{"formula": "Zn(0001) [P6_3/mmc] on NaRhO2(0001) [R-3m]", "xc": "r2SCAN+rVV10 with HSE06 band edges", "remark": "this method failed a lab check: a barrier's change between two metals on one substrate", "electron barrier [eV]": 2.09, "hole barrier [eV]": 1.16}
{"formula": "Ag/AlSb(110) metal-semiconductor junction", "xc": "r2SCAN with HSE06 band edges", "remark": "this method failed a lab check: a barrier's change between two contacts on one III–V crystal; this method failed a lab check: a barrier's change between two nitrides or other such compounds on Si or Ge", "electron barrier [eV]": 0.965, "hole barrier [eV]": 0.606}
{"formula": "Ta(111)/1L-GeSe junction", "xc": "r2SCAN+rVV10 with HSE06 band edges", "remark": "the sheet didn't stay whole; this method failed a lab check: a barrier's change between two contacts, against spectra", "electron barrier [eV]": 1.20, "hole barrier [eV]": 0.666}
{"formula": "Pd(110)/1L-HfSe2 junction", "xc": "r2SCAN+rVV10 with HSE06 band edges", "remark": "this method failed a lab check: a barrier's change between two contacts, against spectra", "electron barrier [eV]": 0.403, "hole barrier [eV]": 0.733}
{"formula": "Al(111) on LiF(110) (rock salt structure)", "xc": "r2SCAN+rVV10 with HSE06 band edges", "electron barrier [eV]": 4.52}
{"formula": "P63/mmc Ti2AlN(0001) on F-43m GaP(111)B", "xc": "r2SCAN+rVV10 with HSE06 band edges", "remark": "this method failed a lab check: a barrier's change between two metals on one substrate", "electron barrier [eV]": 1.20, "hole barrier [eV]": 1.02}
{"formula": "I4/m Nb5Te4(100) on F-43m ZnTe(110)", "xc": "r2SCAN+rVV10 with HSE06 band edges", "remark": "this method failed a lab check: a barrier's change between two metals on one substrate", "electron barrier [eV]": 0.787, "hole barrier [eV]": 1.25}
{"formula": "NiAs(10-10) [P6_3/mmc] on Ga2O3(01-12) [R-3c]", "xc": "r2SCAN+rVV10 with HSE06 band edges", "remark": "this method failed a lab check: a barrier's change between two metals on one substrate", "electron barrier [eV]": 2.21, "hole barrier [eV]": 2.42}
{"formula": "Pt5Se4(001) [P2_1/c] on Ca4As2O(001) [I4/mmm]", "xc": "r2SCAN+rVV10 with HSE06 band edges", "remark": "this method failed a lab check: a barrier's change between two metals on one substrate", "electron barrier [eV]": 1.29, "hole barrier [eV]": 0.565}
{"formula": "NiAs(10-10) [P6_3/mmc] on InI(010) [Cmcm]", "xc": "r2SCAN+rVV10 with HSE06 band edges", "remark": "this method failed a lab check: a barrier's change between two metals on one substrate", "electron barrier [eV]": 1.06, "hole barrier [eV]": 0.355}
{"formula": "Mo/AlP(001) metal-semiconductor junction", "xc": "r2SCAN with HSE06 band edges", "remark": "this method failed a lab check: a barrier's change between two contacts on one III–V crystal; this method failed a lab check: a barrier's change between two nitrides or other such compounds on Si or Ge", "electron barrier [eV]": 0.576, "hole barrier [eV]": 1.68}
{"formula": "Bi3Se4(0001) [R-3m] on GaO2H(100) [Pnma]", "xc": "r2SCAN+rVV10 with HSE06 band edges", "remark": "this method failed a lab check: a barrier's change between two metals on one substrate", "electron barrier [eV]": 1.73, "hole barrier [eV]": 3.79}